[r²SCAN] Ru2ScGe2 [I4/mmm, #139]: reflectance (450 nm) = 43 %, reflectance (550 nm) = 43 %, reflectance (633 nm) = 47 %, reflectance (650 nm) = 47 %
[r²SCAN] Pd6Si [Cmcm, #63]: nearest neighbours (Pd–Si) = 2.41 Å
[r²SCAN+rVV10] Ag2TeSe4 [Pbam]: interband ε2 (3 eV) = 13, interband ε2 (5 eV) = 4.9
[r²SCAN] Pt4ScSr2Ge3 [P-4m2, #115]: unscreened plasma energy of free electrons = 3.58 eV, least unscreened plasma energy over polarisations = 2.66 eV, lowest plasmon = 13.99 eV, plasmonic quality −ε1/ε2 at 633 nm = 0.21, sunlight absorbed by an opaque piece = 45 %, daylight through a 10 nm film = 43 %
[r²SCAN+U+rVV10] N2H8MoCl6 [C2/m, #12]: distance to the next valence band of its spin = 0.00 eV
[r²SCAN+rVV10] Pd2Ba3Sb3 [Cmcm, #63]: mean interband ε2 from 800 to 2500 nm = 8.1
[r²SCAN+rVV10 shifted to the HSE06 gap] K5H4Br [R-3m, #166]: onset of direct absorption at 1 per μm = 4.67 eV, calculated onset above band gap = 0.04 eV, onset of direct absorption at 10 per μm = 4.72 eV, direct absorption at 589 nm = 0.00 per μm, efficiency of an ideal solar cell 0.5 μm thick by direct absorption = 0.0 %
[r²SCAN+rVV10] Rb2Hg2UI6 [C2/m]: formation energy = -1.04 eV/atom
[r²SCAN+rVV10] C12H15ClO3 [P-1, #2]: electrons per atom (filled shells, Cl 3p) = 5.2, band centre from the valence band top (filled shells, Cl 3p) = -2.27 eV
[r²SCAN] Sc2Cu7 [R-3m]: interband ε2 (0.5 eV) = 106, interband ε2 (0.75 eV) = 46, interband ε2 (1 eV) = 30, interband ε2 (1.25 eV) = 22, interband ε2 (1.5 eV) = 14, interband ε2 (2 eV) = 11
[r²SCAN + SOC] IrNaRb2Br6 [P-3m1, #164]: valence spin splitting = 0.00 meV, valence spin splitting coefficient α = 0.00 eV Å, conduction spin splitting = 0.00 meV, conduction spin splitting coefficient α = 0.00 eV Å
[r²SCAN+U shifted to the HSE06 gap] Mo5SnO8 [P21/c, #14]: refractive index at long wavelengths = 3.52, electronic permittivity = 12.4, refractive index at 589 nm = 2.97, birefringence at long wavelengths = 0.154, birefringence at 589 nm = 0.285, onset of direct absorption at 1 per μm = 0.54 eV
[r²SCAN+rVV10] protactinium pentafluoride (PaF5) [I4/m, #87]: mean Bader charge (Pa) = 3.30 e, mean Bader charge (F) = -0.66 e
[r²SCAN] Au2PdNiBa6 [R3, #146]: field gradient Vzz (Ni) = 0.34 ×10²¹ V/m², field gradient's asymmetry (Ni) = 0.00, quadrupole coupling size (Ni) = 1.33 MHz, highest NQR line (Ni) = 0.666 MHz, field gradient Vzz (Pd) = -0.18 ×10²¹ V/m², field gradient's asymmetry (Pd) = 0.00
[r²SCAN] RuAlSrO6 [P312, #149]: electron density of states mass = 4.6 m_e, effective density of conduction states at 300 K = 2.4e+20 per cm³, distance to the next conduction band of its spin = 0.33 eV, hole mass = 2.5 m_e, hole density of states mass = 3.7 m_e, effective density of valence states at 300 K = 1.8e+20 per cm³
[HSE] CrZn2Tl3F9 [C2/m, #12]: calculated band gap = 2.86 eV